## reaction Cu(hfac)* → Cu* + hfac* on Al/Cu-terminated η2-CuAl(001) (axes b < c < a), hfac: hexafluoroacetylacetonate
harmonic transition-state theory on rev-vdW-DF2 results
remark: this method missed its lab check on barriers
lg(k_fwd/s⁻¹) at 200 °C: 4.0
lg(k_fwd/s⁻¹) at 300 °C: 5.5
lg(k_fwd/s⁻¹) at 400 °C: 6.6
300 °C reverse rate constant per site at unit coverages, log10(k/s⁻¹): 6.4

## AlH(CH3)2* → AlH(CH3)* + CH3* over Al3Sc(111) terminated by Al and Sc, acac precoverage 2.5 nm⁻², 2.03 nm² cell, acac: acetylacetonate
harmonic transition-state theory on r2SCAN+rVV10//rev-vdW-DF2 results
remark: the same calculation in rev-vdW-DF2 missed its lab check on clean surfaces' barriers
lg(k_fwd/s⁻¹) at 200 °C: 8.3
lg(k_fwd/s⁻¹) at 300 °C: 9.0
lg(k_fwd/s⁻¹) at 400 °C: 9.5
300 °C reverse rate constant per site at unit coverages, log10(k/s⁻¹): 3.8
base-10 logarithm of the reaction probability per incident gas molecule at 300 °C, if not blocked by the layer: 0.0

## SiH2I2* → SiHI2* + H* on the Si-terminated tetragonal MoSi2(112) surface with 4.0 N(CH3)2/nm² preadsorbed, lateral cell area: 1.24 nm²
harmonic transition-state theory on r2SCAN+rVV10//rev-vdW-DF2 results
remark: the same calculation in rev-vdW-DF2 missed its lab check on clean surfaces' barriers
lg(k_fwd/s⁻¹) at 200 °C: 2.1
lg(k_fwd/s⁻¹) at 300 °C: 3.8
lg(k_fwd/s⁻¹) at 400 °C: 5.0
base-10 logarithm of the reaction probability per incident gas molecule at 300 °C, if not blocked by the layer: -9.6

## reaction Si2H6* → 2 SiH3* on Ni/Si-terminated NiSi(111) precovered with 0.6 iPr-dad per nm², 1.54 nm² cell, iPr-dad: 1,4-diisopropyl-1,4-diazabutadiene
harmonic transition-state theory on RPBE//rev-vdW-DF2 results
remark: an adsorbed state may be short-lived; the reactant is unbound in this method, so this means little
lg(k_fwd/s⁻¹) at 200 °C: 6.7
lg(k_fwd/s⁻¹) at 300 °C: 7.8
lg(k_fwd/s⁻¹) at 400 °C: 8.5

## reaction Ir(EtCp)(chd)* + O* → Ir(chd)* + cyclo[C(CH2CH3)(O)CHCHCHCH]* on Ir(111) precovered with 7.4 O per nm², 1.61 nm² cell, chd: 1,3-cyclohexadiene
harmonic transition-state theory on r2SCAN+rVV10//rev-vdW-DF2 results
remark: the same calculation in rev-vdW-DF2 missed its lab check on clean surfaces' barriers; includes a transfer of charge that depends on the cell, and is probably overstated; an adsorbed state may be short-lived; the path may rise further; only an estimate, as no saddle converged; may be too fast, as any rise to the separated fragments isn't counted
common logarithm of the rate constant of the forward reaction in s⁻¹ per site, at 200 °C and unit coverages: -3.9
common logarithm of the rate constant of the forward reaction in s⁻¹ per site, at 300 °C and unit coverages: -0.9
common logarithm of the rate constant of the forward reaction in s⁻¹ per site, at 400 °C and unit coverages: 1.1

## reaction HfCpCl* → Hf(Cp)* + Cl* on Hf/N-terminated HfN(100)
harmonic transition-state theory on RPBE//rev-vdW-DF2 results
lg(k_fwd/s⁻¹) at 200 °C: 4.3
lg(k_fwd/s⁻¹) at 300 °C: 5.8
lg(k_fwd/s⁻¹) at 400 °C: 6.9
300 °C reverse rate constant per site at unit coverages, log10(k/s⁻¹): 6.7

## surface reaction N(CH3)2_ad → CH3NCH2_ad + H_ad on Si-terminated NbSi2(10-12) in the presence of 5.9 coadsorbed C per nm², lateral cell area: 1.53 nm²
harmonic transition-state theory on optB88-vdW//rev-vdW-DF2 results
remark: the same calculation in rev-vdW-DF2 missed its lab check on clean surfaces' barriers; the surface itself rearranges; the layer rearranges into a lower form than its reference; the layer has a lower arrangement that the search missed; counts from the reactant's rearranged layer; the top may be too high, as its layer is in a higher form than the reactant's; the search may have missed a lower arrangement of the layer; the layer is metastable; a lower path, on which other bonds change too, may exist; the barrier may be too low, as DFT didn't follow the whole path
lg(k_fwd/s⁻¹) at 200 °C: -1.0
lg(k_fwd/s⁻¹) at 300 °C: 1.3
lg(k_fwd/s⁻¹) at 400 °C: 2.9

## H abstraction from N2H4* forming NH2NH* and H* on Ru(10-15) functionalized with 1.8 acac per nm², 1.69 nm² cell, acac: acetylacetonate
harmonic transition-state theory on r2SCAN+rVV10//rev-vdW-DF2 results
remark: the same calculation in rev-vdW-DF2 missed its lab check on clean surfaces' barriers
lg(k_fwd/s⁻¹) at 200 °C: 5.4
lg(k_fwd/s⁻¹) at 300 °C: 6.8
lg(k_fwd/s⁻¹) at 400 °C: 7.7
300 °C reverse rate constant per site at unit coverages, log10(k/s⁻¹): 3.4